Compound & Symmetry & Case & Functional & Remark & Result & experiment \\
\hline
AgCl$_{2}$Rb & P4/mmm & - & PET-OMat-S (machine-learned potential) & - & Hill shear modulus 8.97 GPa; aggregate Young's modulus Y (VRH) 23.88 GPa; elastic tensor component C$_{11}$ 34.17 GPa; elastic tensor component C$_{12}$ 22.95 GPa; elastic tensor component C$_{13}$ 12.82 GPa; elastic tensor component C$_{33}$ 46.87 GPa & - \\
AsNb$_{4}$P$_{3}$ & Pmm2 & - & PBEsol & - & E$_{f}$ -1.01 eV per atom & - \\
GeSi$_{10}$Sn & Cm & - & PBEsol & - & E$_{f}$ 0.06 eV per atom & - \\
wurtzite MgS & P63mc & - & PBEsol & - & static dielectric constant ε$_{0}$ 6.7 & MgS (rock salt, Fm-3m): static permittivity = 11 \\
alpha-CdSO4 & Pmn21 & +2% biaxial strain in the (100) plane & PBE & doubtful & hole conductivity effective mass (directional harmonic mean) 9.033 m0 & - \\
Re4S2SeTe5 & P3m1 & - & rev-vdW-DF2 & - & volume per atom 21.9 Å3/atom & - \\
Pb2ZrSnO6 & P4/mmm & - & PBE & - & calculated direct gap E$_{g}$,dir 2.051 eV & - \\
Pd5TlAs & P4/mmm & - & PBEsol & - & calculated energy band gap 0.00 eV & - \\
ClMg$_{2}$P & R3m & - & PBE+D3(BJ) & - & Hill shear modulus 10.76 GPa; aggregate Young's modulus Y (VRH) 29.20 GPa; elastic tensor component C$_{11}$ 73.10 GPa; elastic tensor component C$_{12}$ 44.34 GPa; elastic tensor component C$_{13}$ 19.53 GPa & - \\
Pt2SSe3 & P-1 & - & optB88-vdW & doubtful: it relaxed to a cell whose proportions differ from the given one's by over 8% & electronic density of states near the Fermi level (within about 0.4 eV) 0.177 states/eV per atom; E − E(Pm ordering) -0.621 meV/atom & - \\
GaSn2 & Fm-3m & - & PBE & doubtful & electronic density of states near the Fermi level (within about 0.2 eV) 0.591 states/eV per atom; average electron speed at the Fermi level 10.12 10⁵ m/s & - \\
AgAl & P4/nmm & - & PET-OMat-S (machine-learned potential) & - & E$_{f}$ -0.06 eV per atom & - \\